DFT results

When the etch step SOCl2(g) → Cl (on 2 Ga) + SOCl (on 1 Ga and 1 O) (SOCl2 breaking its S-Cl bond) on adsorbate-free β-Ga<sub>2</sub>O<sub>3</sub>(010) (supercell cross-section 1.37 nm²) is calculated with r2SCAN+rVV10 (remark: the surface is metastable, as it has a lower form; so low a frequency is only rough), the TS imaginary frequency (lower bound) is 71 cm-1.